When Ni3CuZn4 (I4/mmm, #139) is calculated with r2SCAN, the EFG V_zz (Cu) is 3.16 ×10²¹ V/m², the η_Q(Cu) is 0.00, the Cu quadrupolar coupling magnitude is 16.8 MHz, the highest pure quadrupole resonance frequency of copper is 8.42 MHz, the EFG V_zz (Zn) is 1.78 ×10²¹ V/m² and the η_Q(Zn) is 0.88. We ran r2SCAN on SrFeNiP2 (I-4m2, #119) and found that its EFG V_zz (Sr) is -1.85 ×10²¹ V/m², its η_Q(Sr) is 0.07, its Sr quadrupolar coupling magnitude is 13.6 MHz, its highest pure quadrupole resonance frequency of strontium is 2.27 MHz, its EFG V_zz (Fe) is 2.61 ×10²¹ V/m² and its η_Q(Fe) is 0.07. When Mg2CoN2 (C2/m) is calculated with r2SCAN, the EFG V_zz (Co) is -2.73 ×10²¹ V/m², the η_Q(Co) is 0.45, the Co quadrupolar coupling magnitude is 27.7 MHz and the highest pure quadrupole resonance frequency of cobalt is 5.82 MHz. We ran r2SCAN on Ca2MgPt3Zn4 (P-4m2, #115) and found that its EFG V_zz (Ca) is 2.42 ×10²¹ V/m², its η_Q(Ca) is 0.15, its Ca quadrupolar coupling magnitude is 2.39 MHz, its highest pure quadrupole resonance frequency of calcium is 0.510 MHz, its EFG V_zz (Mg) is 1.16 ×10²¹ V/m² and its η_Q(Mg) is 0.00. When KCu2TeCl8 (P-1) is calculated with r2SCAN+U+rVV10, the EFG V_zz (K) is -2.04 ×10²¹ V/m², the η_Q(K) is 0.27, the K quadrupolar coupling magnitude is 2.97 MHz, the highest pure quadrupole resonance frequency of potassium is 1.50 MHz, the EFG V_zz (Cu) is -6.75 ×10²¹ V/m² and the η_Q(Cu) is 0.37. We ran r2SCAN+U on RaCrF4 (I4/mcm, #140) and found that its EFG V_zz (Ra) is 11.8 ×10²¹ V/m², its η_Q(Ra) is 0.00, its EFG V_zz (Cr) is 2.82 ×10²¹ V/m², its η_Q(Cr) is 0.17, its Cr quadrupolar coupling magnitude is 10.2 MHz and its highest pure quadrupole resonance frequency of chromium is 5.15 MHz. When Ag2MgGaF7 (Imma) is calculated with r2SCAN, the EFG V_zz (Mg) is -0.99 ×10²¹ V/m², the η_Q(Mg) is 0.15, the Mg quadrupolar coupling magnitude is 4.75 MHz, the highest pure quadrupole resonance frequency of magnesium is 1.42 MHz, the EFG V_zz (Ga) is 1.61 ×10²¹ V/m² and the η_Q(Ga) is 0.40. When Y2PdSn4 (Amm2) is calculated with r2SCAN, the EFG V_zz (Pd) is -0.79 ×10²¹ V/m², the η_Q(Pd) is 0.96, the Pd quadrupolar coupling magnitude is 12.6 MHz and the highest pure quadrupole resonance frequency of palladium is 3.37 MHz. We ran r2SCAN on Sc2CrRh9 (P4/mmm, #123) and found that its EFG V_zz (Sc) is 0.12 ×10²¹ V/m², its η_Q(Sc) is 0.00, its Sc quadrupolar coupling magnitude is 0.638 MHz, its highest pure quadrupole resonance frequency of scandium is 0.137 MHz, its EFG V_zz (Cr) is -0.41 ×10²¹ V/m² and its η_Q(Cr) is 0.00. When Yb3Pd4Ge4 (Immm, #71) is calculated with r2SCAN, the EFG V_zz (Pd) is -3.88 ×10²¹ V/m², the η_Q(Pd) is 0.48, the Pd quadrupolar coupling magnitude is 61.9 MHz and the highest pure quadrupole resonance frequency of palladium is 17.8 MHz. We ran r2SCAN on TiRh2 (Cmmm, #65) and found that its EFG V_zz (Ti) is 0.74 ×10²¹ V/m², its η_Q(Ti) is 0.14, its Ti quadrupolar coupling magnitude is 4.42 MHz and its highest pure quadrupole resonance frequency of titanium is 0.946 MHz. We ran r2SCAN on VMoRh6 (P4/mmm, #123) and found that its EFG V_zz (V) is -0.12 ×10²¹ V/m², its η_Q(V) is 0.00, its V quadrupolar coupling magnitude is 0.149 MHz, its highest pure quadrupole resonance frequency of vanadium is 0.032 MHz, its EFG V_zz (Mo) is -0.06 ×10²¹ V/m² and its η_Q(Mo) is 0.00.